* ZnO in the P63mc structure containing 5.9×10²⁰ manganese impurities per cubic centimeter on 1.39% of the zinc lattice positions, periodic array of neutral dopants, at the undoped r2SCAN lattice, no spin-orbit coupling: TASK on r²SCAN geometries (remark: not checked against measurements) calculated band gap of the undoped host 2.066 eV
* amorphous In-Ga-Zn-O (In:Ga:Zn = 3:2:1), O atom (neighbours Ga at 1.87 Å (which has 5 O), Zn at 2.02 Å (4 O), Zn at 2.03 Å (5 O), In at 2.20 Å (6 O)), defect-free, quenched sample 1, 1 eV broadening, energy scale calibrated to ZnO's measured peak: r²SCAN with half a core hole (remark: such values missed their lab check; a learned potential made the glass) onset of the O K-edge absorption (where the cross-section reaches 0.25 Mb) 532.52 eV, centroid of the O K-edge absorption (over 528 to 548 eV) 539.12 eV, peak energy of the O K-edge absorption (1st of 2 peaks) 538.6 eV, peak energy of the O K-edge absorption (2nd of 2 peaks) 543.9 eV
* gaseous InH2(NHMe), name: dihydrido(methylamido)indium: binary-encounter-Bethe (BEB) theory on G0W0 levels//ωB97X-D3(BJ) (remark: not checked against measurements) electron energy at the peak of the ionization cross section 74 eV
* fluorinated rutile SnO2(110), with 9.3 F per nm², reaction Sn* + 4 F* + PEt3(g) → Sn vacancy + SnF4(PEt3)(g) at a top Sn atom (originally bonded to 5 O and 1 F), 1.29 nm² cell: rev-vdW-DF2//r²SCAN+rVV10 (remark: not checked against measurements; sensitive to the slab's thickness) overall reaction energy per atom removed 3.16 eV
* hexagonal La2O3 (P-3m1), Mn on La's site, charge +1, spin 3/2, about Cs symmetry, nucleus: O with 1 Mn at 1.79 Å and 3 La at 2.55 to 2.70 Å, 1.79 Å from the atom with the most spin, mean of 2 alike: r²SCAN on HSE06 geometries (remark: this charge is never the stable one) quadrupole coupling eQVzz/h of ¹⁷O -4.39 MHz, net spin on the atom (in its Voronoi cell) 0.085 electrons
* amorphous SiO2 with an areal fluorine density of 4.1 atoms/nm², etch step (*O)SiF3 + HF(g) + NH3(g) → *OH + NH3(g) + SiF4(g) (HF breaking the last Si-O back bond, with NH3 as the proton's relay; once the site has reacted with 2 HF), at the Si that starts bonded to F at 1.56, F at 1.57, F at 1.57 and O at 1.60 Å, whose 1.60 Å bond breaks, 1.45 nm² cell: HSE06-D3(BJ)//r²SCAN+rVV10 with a ωB97M-V cluster correction (remark: not checked against measurements; one patch of a glass that a learned potential made; one site of one small amorphous model; the surface is metastable, as it has a lower form) reaction energy (from the separated reactants to the separated products) 0.00 eV, reaction energy (from the separated reactants to the adsorbed products, before desorption) -0.72 eV, desorption energy of both gaseous products 0.73 eV
* bare WC(0001), ending in W, ordered monolayer of the phosphonic acid C6H7O3P (R-PO(OH)2 → RPO3H* + ½ H2, R = phenyl), 4.55 molecules per nm², 2 per cell: rev-vdW-DF2 (remark: this kind of calculation missed its lab check; such tilts were far too large) mean tilt of the tails from the surface normal 3 degrees
* C (Fd-3m), boron interstitial at the 30° Shockley partial, Burgers vector 1/6⟨112⟩, line along ⟨110⟩, glide plane (111), core structure: glide set, with its core atoms paired along the line, one defect per 10.1 Å of line: DFT-r2SCAN (remark: this method missed its lab check in Si; the core shifts or is rebuilt, so it depends on the defects' spacing) binding energy to the dislocation (positive if they attract, Fermi level 0.07 eV above the valence band) 6.35 eV, binding energy to the dislocation (positive if they attract, Fermi level 4.16 eV above the valence band) 6.62 eV